First-principles data

CrRh in R-3m, no. 166 / DFT-r2SCAN (remark: not the ground state; doubtful) / energy of formation 0.2 eV per atom
Sc4SbS2 in Cmcm, -4.5% biaxial strain in the (001) plane, other dimensions held / DFT-r2SCAN / mean distance to the nearest neighbour 2.502 Å / shortest distance from Sb to its first shell of neighbours 2.797 Å / longest distance from Sb to its first shell of neighbours 2.866 Å